Crystal; Space group; Functional; Incompressibility [GPa]
TaSn; No. 198; DFT-r2SCAN; 155
VS2I2; No. 2; DFT-r2SCAN; 13
Li2Tl2SnTe4; No. 42; r2SCAN+rVV10; 24
Hg4CdSe5; No. 119; DFT-r2SCAN; 50